Simulation summary

compound & symmetry & system & theory & remark & highest zone-center phonon [cm-1] \\
\hline
TiGeO4 & F-43m & - & BLYP & without LO-TO splitting & 970 \\
ordered Mg$_{0.25}$Zn$_{0.75}$O & P3m1, no. 156 & -2.4% biaxial strain in the (11-20) plane & PET-OMat-S (machine-learned potential) & without LO-TO splitting & 582 \\
GaKO$_{4}$Sn & P6$_{3}$, no. 173 & - & MACE-MPA-0+D3(BJ) (machine-learned potential) & without LO-TO splitting & 848 \\
ordered Ba$_{0.5}$Ca$_{0.5}$TiO$_{3}$ & Imm2, no. 44 & - & MACE-MPA-0+D3(BJ) (machine-learned potential) & without LO-TO splitting & 788 \\
AuLa$_{2}$Zn & P4/mmm, no. 123 & - & PET-OMat-S (machine-learned potential) & without LO-TO splitting & 109 \\
calcite-type gallium borate & R$\bar{3}$c, no. 167 & - & DFT (PBEsol) & without LO-TO splitting & 1232 \\
Pt2NCl & P-4m2 & - & PET-OMat-S (machine-learned potential) & without LO-TO splitting & 709 \\
Ba$_{2}$O$_{9}$SrTi$_{3}$ & P4mm, no. 99 & - & DFT (PBE) & without LO-TO splitting & 790 \\
CoNiPt$_{2}$Si$_{8}$ & R3m, no. 160 & - & SevenNet-l3i5 (machine-learned potential) & without LO-TO splitting & 410 \\
Co$_{3}$Mo$_{4}$Ni$_{5}$Sn$_{4}$ & P$\bar{4}$3m, no. 215 & - & SevenNet-0 (machine-learned potential) & without LO-TO splitting & 209 \\
titanium diselenide & - & 2D form & GFN1-xTB (tight binding) & without LO-TO splitting & 243 \\
wurtzite-derived zinc silicon nitride & - & -1.5% uniaxial strain along [100] & DFT (PBEsol) & without LO-TO splitting & 928 \\